Simulation summary

Crystal & Space group & Case & Functional & Net spin moment of the cell [μB] & Largest spin moment on one atom [μB] \\
\hline
ordered Hf$_{0.5}$Ti$_{0.5}$O$_2$ & Pnc2, no. 30 & neutral Va$_{\mathrm{Ti}}$ center, 24-site supercell & MS1 & 4 & 0.657 \\
Mo$_2$WS$_5$Te & P3m1, no. 156 & neutral W$_{\mathrm{Te}}$ center, 36-site supercell & r2SCANh & 2 & 1.081 \\